crystal, symmetry, case, method, remark, result
"indium gallium oxide (amorphous, 1 In per 5 Ga)", -, "Ga atom (bonded to 4 O; 3.11 Å from the defect) at interstitial H (charge +1; as a hydroxyl; nearest metals Ga at 2.5 Å, Ga at 2.6 Å, In at 2.8 Å, Ga at 2.8 Å and Ga at 2.8 Å)", LAK on r²SCAN geometries, such values missed their lab check; a learned potential made the glass; includes a lasting rearrangement of the glass, ⁷¹Ga quadrupole coupling C_Q (eQV_zz/h) -28.0 MHz
amorphous In-Ga-Zn-O (In:Ga:Zn = 1:4:1), -, "Ga atom (bonded to 5 O; to 6 O without the defect; 1.99 Å from the defect) at an O vacancy (charge 0; the missing O was bonded to 1 In and 3 Ga; nearest metals Ga at 1.5 Å, Ga at 2.0 Å, Ga at 2.4 Å, In at 2.5 Å and Ga at 3.2 Å)", r2SCAN meta-GGA, such values missed their lab check; a learned potential made the glass, ⁷¹Ga quadrupole coupling C_Q (eQV_zz/h) -14.4 MHz; asymmetry parameter of the nuclear quadrupole interaction 0.61
gaseous Mo(OMe), -, name: methoxomolybdenum, binary-encounter-Bethe (BEB) theory on G0W0 levels//ωB97X-D3(BJ), not checked against measurements, "electron-impact ionization rate constant (Maxwellian EEDF, Te = 2 eV) 1.1e-15 m³/s; electron-impact ionization rate constant (Maxwellian EEDF, Te = 3 eV) 5.9e-15 m³/s; electron-impact ionization rate constant (Maxwellian EEDF, Te = 5 eV) 2.7e-14 m³/s; electron-impact ionization rate constant (Maxwellian EEDF, Te = 10 eV) 1.1e-13 m³/s"
ZrAl3, I4/mmm, "unsupported (110) film with a thickness of 0.42 nm, made, D023, 3 atomic planes, Al termination on top and bottom", r2SCAN meta-GGA, this method missed its lab check on elements' work functions; partly reconstructed from the ideal cut, work function 4.38 eV
clean monoclinic ZrO2(-111) surface, -, "surface Zr atom (bonded to 6 O, and to F of the adsorbate; 1.3 Å below the adsorbate-free surface's top heavy atom) beside reacted SiMe3F (split into C3H9Si (on O) and F (on Zr)), surface coverage 0.75 nm⁻²", HSE06 ΔSCF on r²SCAN+rVV10 geometries, "its lab check passed, but had no case like this; other products may be lower; less sure for a transition metal in a compound", ΔBE(Zr 3d5/2) vs. the substrate peak 0.13 eV
"the aqueous cleavage of the Si-Si bond of SiH2-Si on an edge of a ten-atom cage cut from silicon and capped with H, as on a (100) face (a cluster model of silicon) by HF2⁻", -, "3 further explicit waters, etchant at 1 mol/L, associative path", ωB97M-V/C-PCM//B3LYP-D4, "this method missed its lab check; rough, as its top isn't a saddle; B3LYP-D4 and ωB97M-V disagree, so the saddle may be misplaced", "log₁₀(k_TST/s⁻¹) per bond (25 °C, [etchant] = 1 M) -3.1"
"indium zinc oxide (amorphous, 2 In per 1 Zn)", -, "O atom (neighbours In at 2.04 Å (which has 5 O), In at 2.10 Å (5 O), In at 2.10 Å (5 O); 3.03 Å from the defect) at an O vacancy (charge +2; the missing O was bonded to 4 In and 1 Zn; nearest metals Zn at 2.3 Å, In at 2.4 Å, In at 2.4 Å, In at 2.5 Å and In at 2.8 Å)", r2SCAN meta-GGA, such values missed their lab check; a learned potential made the glass; includes a lasting rearrangement of the glass, nuclear quadrupole coupling constant C_Q of ¹⁷O 3.93 MHz; asymmetry parameter of the nuclear quadrupole interaction 0.31
the aqueous cleavage of the Si-N bond of SiF3-NHCH3 (a cluster model of SiCN) by F⁻, -, "3 further explicit waters, etchant at 1 mol/L, associative path", LC-ωPBE-D3(BJ)/SMD//B3LYP-D4, this method missed its lab check, "free energy of the pre-reaction complex with respect to the isolated reactants at 25 °C 28.7 kJ mol⁻¹; ΔG for forming the first intermediate, an adduct, from the separate reactants at 25 °C -20.2 kJ mol⁻¹; relative free energy at 25 °C of the adduct formed as the second intermediate, with the sum of the isolated reactants set to zero 18.6 kJ mol⁻¹; relative Gibbs energy of intermediate 3 (adduct, 25 °C, separated reactants = 0) -74.2 kJ mol⁻¹; ΔG_TS4 relative to the sum of the isolated reactants (Si-N scission, T = 25 °C) -24.5 kJ mol⁻¹; product-complex free energy at 25 °C, referenced to the free reactants -69.5 kJ mol⁻¹"
Sb_1 on Ta(110), -, -, DFT (PBEsol), not checked against measurements, Eb of the adatom relative to the free atom (negative = bound) -4.890 eV
Al-vacancy defect near the interface between Al2O3 and Al0.25Ga0.75N(0001), -, "0.8 Å deep in Al0.25Ga0.75N from interface 1, the Ga-polar (0001) face of Al0.25Ga0.75N in contact with Al2O3, coordinated by 3 N and 1 O", HSE06 hybrid DFT, one site in one model; this method missed its lab check, isotropic 14N hyperfine parameter at the most spin-polarized atom in charge state -2 30.8 MHz
4-atom Re nanocluster on β-Si3N4(10-10) whose surface holds 4.5 NH2 and 4.5 NH per nm², -, unreacted adsorbed state, DFT (PBEsol), the same calculation in r2SCAN+rVV10 missed its lab check; may include a change of the surface itself; rests on an intact structure that is metastable against reacting with the surface, energy of the non-flat (heaped or upright) geometry referenced to the flat-lying geometry -0.85 eV
"indium gallium oxide (amorphous, 1 In per 1 Ga)", -, "In atom (bonded to 6 O; 3.06 Å from the defect) at interstitial H (charge -1; as a hydroxyl; nearest metals Ga at 2.6 Å, In at 2.7 Å, In at 2.9 Å, In at 2.9 Å and Ga at 2.9 Å)", r2SCAN meta-GGA, "such values missed their lab check, which had only other elements; a learned potential made the glass; metals trap two of the electrons, and in HSE06 such forms are almost never as stable as charge +1", indium-115 quadrupolar coupling C_Q -159 MHz; asymmetry parameter of the nuclear quadrupole interaction 0.11
InP, -, "antisite In on the P sublattice, charge 0, spin 1, about C3v symmetry, nucleus: P with 4 In at 2.53 to 2.56 Å, 4.34 Å from the atom with the most spin, mean of 3 alike", DD-PBE0 on HSE06 geometries, -, spin-up minus spin-down electron count in the atom's Voronoi cell 0.030 electrons
gaseous MoSn(tBu)2(C5H5)(Me)(CO)3, -, from the crystalline phase in C2/c with Z_prim = 4, rev-vdW-DF2, -, permanent electric dipole moment (μ) 4.16 D; average Mo–C bond length 2.215 Å; average Sn–C bond length 2.227 Å; average Mo–Sn bond length 2.920 Å
α-Al2O3, -, "complex formed by a F atom occupying an O lattice site and a F atom occupying an O lattice site, charge +1, spin 1/2, about C2 symmetry, nucleus: F with 2 Al at 1.80 to 1.86 Å, part of the defect, 2.38 Å from the atom with the most spin, mean of 2 alike", r²SCAN on HSE06 geometries, this charge is never the stable one, spin-up minus spin-down electron count in the atom's Voronoi cell 0.125 electrons
Al on 1L 1T-HfS2 (one adsorbed atom), -, unreacted adsorbed state, rev-vdW-DF2, the same calculation in r2SCAN+rVV10 missed its lab check, energy released on adsorbing a free atom from vacuum (positive if exothermic) 2.54 eV